Computed values

Ta4ReTe10 (Cm) / r²SCAN+rVV10 / energy of formation -0.3 eV/atom
MgLi2SnS4 (P-42m) / PBEsol / energy of formation -1.0 eV/atom